Simulation summary

[r2SCAN] HfTiZnN (010) (space group Cmcm, no. 63): work function = 4.78 eV